DFT results

crystal  space group  method  result
V4Al5  I4/mmm  r2SCAN  interband imaginary permittivity ε″ at 3 eV 21; interband imaginary permittivity ε″ at 5 eV 11
BaY3(BO3)4  R32, no. 155  r2SCAN  principal EFG component Vzz at the Ba site -4.73 ×10²¹ V/m²; ηQ(Ba) 0.00; magnitude of CQ(Ba) 27.0 MHz; position of the highest-frequency peak in the barium NQR spectrum 13.5 MHz; principal EFG component Vzz at the Y site -4.53 ×10²¹ V/m²; ηQ(Y) 0.84
K2NaAlP2  Ibam, no. 72  r2SCAN+rVV10  C44 13.4 GPa; C55 29.2 GPa; C66 14.1 GPa
Rb2TlAlAs2  Ibam, no. 72  r2SCAN+rVV10  principal EFG component Vzz at the Al site 0.44 ×10²¹ V/m²; ηQ(Al) 0.04; magnitude of CQ(Al) 1.57 MHz; position of the highest-frequency peak in the aluminum NQR spectrum 0.470 MHz; principal EFG component Vzz at the As site 2.83 ×10²¹ V/m²; ηQ(As) 0.94
C10H7Cl2NO  P-1, no. 2  r2SCAN+rVV10 shifted to the HSE06 gap  refractive index n (λ → ∞) 1.90; electronic dielectric constant 3.60; refractive index at a wavelength of 589 nm 1.98; long-wavelength Δn 0.609; refractive-index anisotropy at 589 nm 0.728; Abbe coefficient 13
Ga2Si2O7  P21/c, no. 14  r2SCAN  4s-projected electron count per Ga site in the occupied bands 0.5; centroid of the occupied Ga 4s PDOS (E_VBM = 0) -6.04 eV; 4p-projected electron count per Ga site in the occupied bands 0.7; centroid of the occupied Ga 4p PDOS (E_VBM = 0) -3.79 eV; 3p-projected electron count per Si site in the occupied bands 0.9; centroid of the occupied Si 3p PDOS (E_VBM = 0) -4.28 eV
MnGaPa2O8  C2/m  r2SCAN  formation energy per atom -3.00 eV per atom
Ti3NbMn  C2/m, no. 12  r2SCAN  C44 44.9 GPa; C55 52.1 GPa; C66 35.5 GPa; C15 0.3 GPa; C25 -0.4 GPa; C35 7.3 GPa